Calculated properties

| formula | system | functional | remark | core-level Zn 2p binding-energy shift (relative to its element's mean in the defect-free film) [eV] |
|---|---|---|---|---|
| InGaZnO₄ in the amorphous phase | Zn atom (neighbours O at 1.90, 1.96 and 1.99 Å; H at 1.63 Å; nearest metal Ga at 2.95 Å; 1.63 Å from the defect) at an O vacancy holding one H (charge +1; as H on metal; the missing O was bonded to 3 In and 1 Zn; nearest metals Zn at 1.8 Å, In at 2.2 Å, In at 2.3 Å, In at 2.5 Å and Zn at 3.0 Å) | HSE06 ΔSCF on r2SCAN geometries | not checked against measurements; a learned potential made the glass; without the cell's charged background, about 0.2 eV higher per unit of positive charge | 0.62 |